{"compound": "Na2HgSe2", "space_group": "I4/mmm", "method": "N12", "calculated VBM–CBM gap [eV]": 1.01}
{"compound": "Cd2SnGeN4", "space_group": "I-4", "method": "r2SCAN meta-GGA", "remark": "without LO-TO splitting", "highest optical phonon frequency at Γ [1/cm]": 733}
{"compound": "TaPtCu4", "space_group": "F-43m", "method": "PET-OMat-S (machine-learned potential)", "remark": "without LO-TO splitting", "highest optical phonon frequency at Γ [1/cm]": 376}
{"compound": "CaNiBN", "space_group": "P4/nmm", "method": "r2SCAN meta-GGA", "DOS within ~0.2 eV of E_F [states/eV per atom]": 0.144, "VRH shear modulus G [GPa]": 78.89, "isotropic Young's modulus in the Voigt–Reuss–Hill (VRH) scheme [GPa]": 198.7, "second-order elastic constant C11 [GPa]": 219.6, "second-order elastic constant C12 [GPa]": 101.2, "second-order elastic constant C13 [GPa]": 90.74}
{"compound": "YAuP", "space_group": "P-6m2", "method": "DFT (PBEsol)", "DOS within ~0.2 eV of E_F [states/eV per atom]": 0.513, "⟨v_F⟩ [10⁵ m/s]": 4.783, "VRH shear modulus G [GPa]": 50.97, "isotropic Young's modulus in the Voigt–Reuss–Hill (VRH) scheme [GPa]": 133.3, "second-order elastic constant C11 [GPa]": 211.2, "second-order elastic constant C12 [GPa]": 131.2}
{"compound": "AuPdSn", "space_group": "F-43m", "method": "PET-OMAD-S (machine-learned potential)", "remark": "without LO-TO splitting", "highest optical phonon frequency at Γ [1/cm]": 163}
{"compound": "VPdAl2", "space_group": "P4/mmm", "method": "DFT-LDA", "DOS within ~0.2 eV of E_F [states/eV per atom]": 0.686, "⟨v_F⟩ [10⁵ m/s]": 3.235}
{"compound": "ZnNi2Si2", "space_group": "I4/mmm", "method": "PBEsol+DMFT", "calculated VBM–CBM gap [eV]": 0.00}
{"compound": "Cs4KCuO2Te", "space_group": "P4/mmm", "method": "r²SCAN+D4", "remark": "without LO-TO splitting", "highest optical phonon frequency at Γ [1/cm]": 608}
{"compound": "GaAl2P2N", "space_group": "Imm2", "method": "DFT (PBEsol)", "remark": "doubtful", "ε_∞ (isotropic average)": 9.471, "orientation-averaged phonon thermal conductivity at 300 K [W/m·K]": 22.70, "isotopically pure lattice thermal conductivity κ_pure at 300 K, averaged over x, y and z [W/m·K]": 22.99, "long-wavelength index of refraction (isotropic average)": 3.077}
{"compound": "ScInSe2", "space_group": "P63/mmc", "system": "+2% biaxial strain in the (0001) plane", "method": "HSE06 hybrid DFT", "calculated VBM–CBM gap [eV]": 0.57}
{"compound": "MgCdCu", "space_group": "P4/nmm", "method": "r²SCAN+SOC", "DOS within ~0.2 eV of E_F [states/eV per atom]": 0.236}
{"compound": "ScPt2Sn", "space_group": "P63/mmc", "method": "WC", "remark": "doubtful: it includes the strain energy of another functional's geometry", "formation enthalpy [eV/atom]": -0.96}
{"compound": "CsNa2TlCl4", "space_group": "P2/m", "method": "PET-OMat-S (machine-learned potential)", "bulk modulus K [GPa]": 18}
{"compound": "LaZrGe", "space_group": "P4/nmm", "method": "PET-OMat-S (machine-learned potential)", "bulk modulus K [GPa]": 55}
{"compound": "Sc2ZnO4", "space_group": "R3m", "method": "PBEsol0", "calculated minimum direct band gap [eV]": 5.335}
{"compound": "Zn6S2Te3Se", "space_group": "P1", "method": "DFT (PBEsol)", "shear sound speed (polycrystalline) [km/s]": 2.284, "θ_D from elastic constants [K]": 264.0}
{"compound": "ordered Ga0.5Al0.5As", "space_group": "Pmm2", "method": "DFT (PBEsol)", "min. optical phonon freq. at Γ (imag. as negative) [1/cm]": 58.81}
{"compound": "Nb2O5", "space_group": "Pmmn", "method": "DD-RSH-CAM", "calculated VBM–CBM gap [eV]": 4.65, "measured": "Nb2O5 (phase not stated): band gap 3.49 eV (approximate)"}
{"compound": "Ti3Cu", "space_group": "Pm-3n", "method": "PET-MAD-S 1.6 (machine-learned potential)", "formation enthalpy [eV/atom]": -0.02}
{"compound": "MoRu", "space_group": "Pm-3m", "method": "optB86b-vdW+SOC", "net spin moment [μB/atom]": 0.21}
{"compound": "WTa5C6", "space_group": "C222", "method": "BLYP", "DOS within ~0.4 eV of E_F [states/eV per atom]": 0.423}
{"compound": "CaYIr2Rh2", "space_group": "Imm2", "method": "r2SCAN meta-GGA", "mean bond length at the Rh site for 6-fold coordination [Å]": 2.664}
{"compound": "Mg2Zn3HgO6", "space_group": "C2", "method": "DFT-LDA", "calculated VBM–CBM gap [eV]": 0.37}
{"compound": "ordered RbSi0.5Ge0.5H3", "space_group": "Pm", "method": "DFT (PBEsol)", "min. optical phonon freq. at Γ (imag. as negative) [1/cm]": 47.86, "ε_∞ (isotropic average)": 3.902, "long-wavelength index of refraction (isotropic average)": 1.975}
{"compound": "HfZr5Ga3N3", "space_group": "Cm", "method": "r2SCAN meta-GGA", "min. optical phonon freq. at Γ (imag. as negative) [1/cm]": 70.94}
{"compound": "Li5PS", "space_group": "P4/mmm", "method": "SCAN", "formation enthalpy [eV/atom]": -1.07}
{"compound": "NaGaH4", "space_group": "F-43m", "method": "GAM", "min. optical phonon freq. at Γ (imag. as negative) [1/cm]": -398.5, "ε_∞ (isotropic average)": 2.864, "long-wavelength index of refraction (isotropic average)": 1.692, "n_e − n_o": 0.000}
{"compound": "LaYGaAl", "space_group": "F-43m", "method": "DFT-LDA", "DOS within ~0.2 eV of E_F [states/eV per atom]": 0.402, "⟨v_F⟩ [10⁵ m/s]": 4.609}
{"compound": "MgVI4", "space_group": "R-3m", "method": "PET-OMat-S+D3(BJ) (machine-learned potential)", "second-order elastic constant C44 [GPa]": 4.07, "Voigt-Reuss-Hill Poisson ratio ν_VRH": 0.271}
{"compound": "Mn3Fe", "space_group": "Pm-3m", "method": "PET-OMAD-S (machine-learned potential)", "bulk modulus K [GPa]": 280}
{"compound": "SrZnInSi2", "space_group": "Imm2", "method": "DFT (PBEsol)", "formation enthalpy [eV/atom]": -0.20}